According to DD-r²SCANH with spin-orbit coupling, CsGaTe2 [C2/c, monoclinic] has an energy by which the lowest direct gap exceeds the band gap with the DD-r2SCANH functional of 0.34 eV.
At the DD-r²SCANH with spin-orbit coupling level, BaPtH3 [C2/c, monoclinic] shows an energy by which the lowest direct gap exceeds the band gap with the DD-r2SCANH functional of 0.50 eV.
At the DD-r²SCANH with spin-orbit coupling level, InAlP2 [P-4m2] shows an energy by which the lowest direct gap exceeds the band gap with the DD-r2SCANH functional of 0.26 eV.
According to DD-r²SCANH, alpha-LiAlO2 [R-3m] has an energy by which the lowest direct gap exceeds the band gap with the DD-r2SCANH functional of 0.10 eV.
At the DD-r²SCANH with spin-orbit coupling level, Zn2InAsSe2 [P3m1, trigonal] shows an energy by which the lowest direct gap exceeds the band gap with the DD-r2SCANH functional of 0.00 eV.
According to DD-r²SCANH with spin-orbit coupling, Ga2MoN4 [R-3, rhombohedral] has an energy by which the lowest direct gap exceeds the band gap with the DD-r2SCANH functional of 0.00 eV.
At the DD-r²SCANH with spin-orbit coupling level, Ruddlesden-Popper Ba2SnO4 [I4/mmm, tetragonal] shows an energy by which the lowest direct gap exceeds the band gap with the DD-r2SCANH functional of 0.32 eV.
At the DD-r²SCANH with spin-orbit coupling level, Ba(IO3)2 [Cc] shows an energy by which the lowest direct gap exceeds the band gap with the DD-r2SCANH functional of 0.09 eV.
According to DD-r²SCANH with spin-orbit coupling, Mg2Mo3O8 [R3m, rhombohedral] has an energy by which the lowest direct gap exceeds the band gap with the DD-r2SCANH functional of 0.00 eV.
According to DD-r²SCANH with spin-orbit coupling, PoS2 [R-3m, rhombohedral] has an energy by which the lowest direct gap exceeds the band gap with the DD-r2SCANH functional of 0.11 eV.
According to DD-r²SCANH, MgSi(BO3)2 [R-3, rhombohedral] has an energy by which the lowest direct gap exceeds the band gap with the DD-r2SCANH functional of 0.26 eV.
According to DD-r²SCANH with spin-orbit coupling, Sr4Sb2Se [I-42d, tetragonal] has an energy by which the lowest direct gap exceeds the band gap with the DD-r2SCANH functional of 0.00 eV.
At the DD-r²SCANH level, MgNiF6 [R-3] shows an energy by which the lowest direct gap exceeds the band gap with the DD-r2SCANH functional of 0.04 eV.
According to DD-r²SCANH with spin-orbit coupling, ordered CuAlTe1.5Se0.5 [Fmm2, orthorhombic] has an energy by which the lowest direct gap exceeds the band gap with the DD-r2SCANH functional of 0.08 eV.
According to DD-r²SCANH with spin-orbit coupling, alpha-TaO(PO4) has an energy by which the lowest direct gap exceeds the band gap with the DD-r2SCANH functional of 0.52 eV.
According to DD-r²SCANH, PbTbF5 [P3m1, trigonal] (remark: 4f levels left out) has an energy by which the lowest direct gap exceeds the band gap with the DD-r2SCANH functional of 1.15 eV.
At the DD-r²SCANH with spin-orbit coupling level, α-Bi2O2(SeO3) [Aem2] shows an energy by which the lowest direct gap exceeds the band gap with the DD-r2SCANH functional of 0.07 eV.
At the DD-r²SCANH with spin-orbit coupling level, ordered Ga0.25Al0.75N [P-43m, cubic] shows an energy by which the lowest direct gap exceeds the band gap with the DD-r2SCANH functional of 0.00 eV.
At the DD-r²SCANH level, Ca2V2O7 [P-1] shows an energy by which the lowest direct gap exceeds the band gap with the DD-r2SCANH functional of 0.03 eV.
At the DD-r²SCANH with spin-orbit coupling level, Li2ThWN4 [Pc] shows an energy by which the lowest direct gap exceeds the band gap with the DD-r2SCANH functional of 0.12 eV.
According to DD-r²SCANH with spin-orbit coupling, MgIn2SnP4 [I-42m, tetragonal] has an energy by which the lowest direct gap exceeds the band gap with the DD-r2SCANH functional of 0.00 eV.
According to DD-r²SCANH with spin-orbit coupling, TlInF6 [R-3, rhombohedral] has an energy by which the lowest direct gap exceeds the band gap with the DD-r2SCANH functional of 0.00 eV.
According to DD-r²SCANH, BeAlF5 [C2/c, monoclinic] has an energy by which the lowest direct gap exceeds the band gap with the DD-r2SCANH functional of 0.05 eV.
At the DD-r²SCANH with spin-orbit coupling level, ordered In0.25Ga0.75N [I-42m, tetragonal] shows an energy by which the lowest direct gap exceeds the band gap with the DD-r2SCANH functional of 0.00 eV.